{"compound": "tetragonal VPd₅Zn", "space_group": "P4/mmm, tetragonal", "method": "HSE06", "volume [Å³/atom]": 15.1}
{"compound": "triclinic ordered Cs₀.₅K₀.₅SbS₀.₅Se₁.₅", "space_group": "P1, triclinic", "method": "PBEsol", "volume [Å³/atom]": 35.5}
{"compound": "cubic Be₄Se₃O", "space_group": "P-43m, cubic", "method": "SevenNet-0 (machine-learned potential)", "volume [Å³/atom]": 14.3}
{"compound": "In3AlP2As2", "space_group": "Amm2", "system": "+1% uniaxial strain along [001]", "method": "HSE06", "volume [Å³/atom]": 25.7}